Formula, Space group, Theory, Mean density of states in a window of roughly ±0.2 eV centred on EF [states/eV per atom]
Pd2AgZn6, P-62m, HSEsol+SOC, 0.236